Calculated properties

crystal; space group; system; method; result; expt.
trigonal Se; P3121; under biaxial strain of -1% in the (10-10) plane; r2SCAN+D3(BJ); "cell parameter along the c axis 4.971 Å; volumetric mass density 4.868 g cm⁻³; nearest-neighbor distance averaged over all atoms 2.379 Å; shortest Se–X distance (X in the first shell) 2.379 Å; distance from Se to its farthest first-shell neighbor 2.380 Å; out-of-plane strain ε⊥ for the (10-10) orientation 1.742 %"; "unstrained Se (grey, hexagonal (A8), P3121): a = 4.364, c = 4.959 Å (293 K); unstrained Se (hexagonal chains, P3121): density = 4.81 g/cm³ (298 K)"
ZrAl3-type InPd3; -; under biaxial strain of -1% in the (100) plane; r²SCAN; "cell parameter along the c axis 15.15 Å; volumetric mass density 11.37 g cm⁻³; nearest-neighbor distance averaged over all atoms 2.768 Å; shortest In–X distance (X in the first shell) 2.764 Å; distance from In to its farthest first-shell neighbor 2.893 Å; out-of-plane strain ε⊥ for the (100) orientation 1.215 %"; -
Ga5N3As2; R3m; under biaxial strain of +2% in the (10-10) plane; r²SCAN; "cell parameter along the c axis 44.64 Å; volumetric mass density 5.653 g cm⁻³; nearest-neighbor distance averaged over all atoms 2.082 Å; shortest N–X distance (X in the first shell) 1.950 Å; distance from N to its farthest first-shell neighbor 2.129 Å; out-of-plane strain ε⊥ for the (10-10) orientation -1.320 %"; -
Ag6SrF8; R-3; -3% axial strain in the [1-100] direction; GGA-PBEsol; "cell parameter along the c axis 9.503 Å; volumetric mass density 6.465 g cm⁻³; nearest-neighbor distance averaged over all atoms 2.253 Å; shortest F–X distance (X in the first shell) 2.226 Å; distance from F to its farthest first-shell neighbor 2.823 Å; avg. transverse strain εT 1.278 %"; -